DFT results

- an O vacancy in amorphous In-Ga-Zn oxide (In:Ga:Zn = 2:1:3), 162-atom sample no. 6: r²SCAN + transition-state theory (remark: a learned potential made the glass; not checked against measurements) log10 of the defect diffusivity in cm²/s, charge +2, 100 °C -16.6, log10 of the defect diffusivity in cm²/s, charge +2, 200 °C -13.4, log10 of the defect diffusivity in cm²/s, charge +2, 300 °C -11.3, log10 of the defect diffusivity in cm²/s, charge +2, 400 °C -9.9
- an O vacancy in amorphous In-Zn oxide (In:Zn = 1:3), mean over samples: HISS + transition-state theory with r²SCAN prefactors (remark: a learned potential made the glass; not checked against measurements) log10 of the defect diffusion coefficient in cm²/s at 100 °C, with the Fermi level at the CBM and trapping at charge 0 -22.3, log10 of the defect diffusion coefficient in cm²/s at 200 °C, with the Fermi level at the CBM and trapping at charge 0 -17.6, log10 of the defect diffusion coefficient in cm²/s at 300 °C, with the Fermi level at the CBM and trapping at charge 0 -14.6, log10 of the defect diffusion coefficient in cm²/s at 400 °C, with the Fermi level at the CBM and trapping at charge 0 -12.5
- interstitial H in amorphous InGaZnO4 of low density (4.75 g/cm³), 168-atom sample no. 4: r²SCAN + transition-state theory (remark: a learned potential made the glass; the activation energy is too high, to judge by measurements) log10 of the defect diffusivity in cm²/s, charge +1, 100 °C -19.0, log10 of the defect diffusivity in cm²/s, charge +1, 200 °C -15.3, log10 of the defect diffusivity in cm²/s, charge +1, 300 °C -12.9, log10 of the defect diffusivity in cm²/s, charge +1, 400 °C -11.2
- amorphous gallium zinc oxide (Ga:Zn = 5:1 in atomic ratio) with interstitial hydrogen, 174-atom sample no. 5: HSE06 (relaxed in HSE06) + transition-state theory with r²SCAN prefactors (remark: a learned potential made the glass; the activation energy is too high, to judge by measurements) log10 of the defect diffusion coefficient in cm²/s at 100 °C, with the Fermi level at the CBM and trapping at charge -1 -17.6, log10 of the defect diffusion coefficient in cm²/s at 200 °C, with the Fermi level at the CBM and trapping at charge -1 -14.3, log10 of the defect diffusion coefficient in cm²/s at 300 °C, with the Fermi level at the CBM and trapping at charge -1 -12.1, log10 of the defect diffusion coefficient in cm²/s at 400 °C, with the Fermi level at the CBM and trapping at charge -1 -10.6
- an O vacancy in amorphous In-Ga-Zn oxide (In:Ga:Zn = 2:3:1), 174-atom sample no. 2: HISS + transition-state theory with r²SCAN prefactors (remark: a learned potential made the glass; not checked against measurements; the highest saddle's energy is only estimated; corrected for the glass's own relaxation) log10 of the defect diffusivity in cm²/s, charge +2, 100 °C -31.2, log10 of the defect diffusivity in cm²/s, charge +2, 200 °C -24.8, log10 of the defect diffusivity in cm²/s, charge +2, 300 °C -20.7, log10 of the defect diffusivity in cm²/s, charge +2, 400 °C -17.8
- V_O in amorphous Ga-Zn-O (Ga:Zn = 2:1 at. ratio), mean over samples: DD-PBE0 + transition-state theory with r²SCAN prefactors (remark: a learned potential made the glass; not checked against measurements) log10 of the defect diffusivity in cm²/s, charge +2, 100 °C -23.6, log10 of the defect diffusivity in cm²/s, charge +2, 200 °C -18.9, log10 of the defect diffusivity in cm²/s, charge +2, 300 °C -15.9, log10 of the defect diffusivity in cm²/s, charge +2, 400 °C -13.8
- vacant O site in amorphous In–Ga–Zn oxide (In:Ga:Zn = 1:1:2), 162-atom sample no. 7: DD-PBE0 + transition-state theory with r²SCAN prefactors (remark: a learned potential made the glass; not checked against measurements; corrected for the glass's own relaxation) log10 of the defect diffusion coefficient in cm²/s at 100 °C, with the Fermi level at the CBM and trapping at charge 0 -29.4, log10 of the defect diffusion coefficient in cm²/s at 200 °C, with the Fermi level at the CBM and trapping at charge 0 -23.3, log10 of the defect diffusion coefficient in cm²/s at 300 °C, with the Fermi level at the CBM and trapping at charge 0 -19.3, log10 of the defect diffusion coefficient in cm²/s at 400 °C, with the Fermi level at the CBM and trapping at charge 0 -16.5
- V_O in amorphous In-Ga-O (In:Ga = 1:2 at. ratio), 180-atom sample no. 2: HISS + transition-state theory with r²SCAN prefactors (remark: a learned potential made the glass; not checked against measurements; corrected for the glass's own relaxation) log10 of the defect diffusivity in cm²/s, charge +2, 100 °C -25.1, log10 of the defect diffusivity in cm²/s, charge +2, 200 °C -20.0, log10 of the defect diffusivity in cm²/s, charge +2, 300 °C -16.8, log10 of the defect diffusivity in cm²/s, charge +2, 400 °C -14.4